Mo6N7 [No. 186] was studied in r2SCAN, where its bulk modulus equals 365 GPa.

AlCa4Si3 [No. 2] was studied in r2SCAN, where its bulk modulus equals 52 GPa.

Within r2SCAN, In4LaBa2B4N4 [No. 187] is found to have a bulk modulus of 63 GPa.

Sc2Zr3Si3 [P63/mcm] was studied in r2SCAN, where its bulk modulus equals 119 GPa.

NbInZn2N4 [No. 121] was studied in r²SCAN+rVV10, where its bulk modulus equals 160 GPa.

B1 BaTe was studied in r²SCAN+rVV10, where its bulk modulus equals 32 GPa. Measurements on it find a bulk modulus of 30.5 GPa (NaCl type, mean cation polyhedral modulus, equals crystal's by symmetry).

Within r2SCAN, HfY2Ca2CO2N2 [No. 139] is found to have a bulk modulus of 154 GPa.

AcInO3 [Pnma] was studied in r2SCAN, where its bulk modulus equals 151 GPa.

Within r²SCAN+rVV10, RuSc6NaI12 [No. 146] is found to have a bulk modulus of 17 GPa.

Y5SiTe4 [C2/m] was studied in r²SCAN+rVV10, where its bulk modulus equals 65 GPa.

Within r2SCAN, Ta40ScSb8Se8 [No. 5] is found to have a bulk modulus of 82 GPa.

Au3Cu5Te [No. 129] was studied in r2SCAN, where its bulk modulus equals 119 GPa.